Formula  Space group  Functional  Minimum optical phonon frequency ω_min at the Γ point (imaginary modes negative) [cm^-1]
Sr3Lu2O5Te  P4/mmm  SevenNet-l3i5 (machine-learned potential)  -82.07
Ta₂WCu  Fm3̄m  DFT-PBEsol  132.8
NbRuSi  P-6m2  rev-vdW-DF2  127.7
CdSnO₃  P2₁/m  MACE-MPA-0 (machine-learned potential)  45.15